Calculations on a neutral Ga vacancy (site 1 of 2) in InGa2Al3Sb6 (Pm) (48-atom cell, from the pure elements) with MACE-MPA-0+D3(BJ) (machine-learned potential) yield a formation enthalpy of 1.45 eV.

With LDA, we obtain for a neutral Va_Ni center in SrNi2Ge (No. 194) (relative to the pure elements, supercell of 32 atoms) (remark: doubtful: it includes the strain energy of another functional's geometry) a formation enthalpy of 0.78 eV.

With PET-OMat-S (machine-learned potential), we obtain for a neutral Ni vacancy (site 3 of 4) in Ni9InSn2 (P4/mmm) (48-atom cell, from the pure elements) a formation enthalpy of 0.98 eV.

Calculations on a neutral Va_Ti center in TiVN (No. 156) (relative to the pure elements, supercell of 27 atoms) with LDA (remark: doubtful: it includes the strain energy of another functional's geometry) yield a formation enthalpy of 4.48 eV.